PBE+rVV10L run on In5GaSe6, sheet (remark: doubtful) finished: ionization potential (IP) = 5.91 eV
HSE06@PBE run on cubic HgF₂ finished: computed Eg (direct) = 2.956 eV
GGA-PBE run on vanadium molybdenum cobalt silicide (VMoCo₂Si₂) in P-4m2, no. 115, at a pressure of 6 GPa finished: average volume per atom = 13.4 A^3/atom
GGA-PBEsol run on VH2 in Fm-3m, on the lattice of TiH2 (remark: without LO-TO splitting) finished: ω_max(Γ) = 1187 cm⁻¹